Simulation summary

| compound | symmetry | theory | mean distance from the Na site to its first shell of neighbours [Å] |
|---|---|---|---|
| Na4Pt2S2TeSe | Cm, No. 8 | DFT (PBEsol) | 3.252 |